Computed values

formula; symmetry; theory; remark; energy of mixing ΔE_mix (reference states: MgFePt2 and MgMnPt2, both in space group P4/mmm) [meV per atom]
Mg3Mn2FePt6; Cmmm; LDA; "not the ground state; doubtful: it includes the strain energy of another functional's geometry"; 13.33